Simulation summary

ScI3 in R-3, Te on I's site, in the growth that favours it most
functional: r²SCAN+rVV10 with HSE06 band edges
formation energy at the VBM for charge state +3: 1.32 eV
formation energy at the VBM for charge state +2: 0.82 eV
formation energy at the VBM for charge state +1: 0.67 eV
formation energy at the VBM for charge state 0: 1.28 eV
formation energy at the VBM for charge state -1: 2.66 eV